{"compound": "B₂O₆PtSr", "space_group": "R3̄, #148", "system": "In atom occupying a B lattice site, 1 out of 8", "method": "PBEsol", "substitution energy [eV]": 4.09}
{"compound": "CrGaF4", "space_group": "C2/c", "system": "Ge substituting for Ga, 1 in 6", "method": "r2SCAN+rVV10", "remark": "doubtful: it includes the strain energy of another functional's geometry", "substitution energy [eV]": 1.05}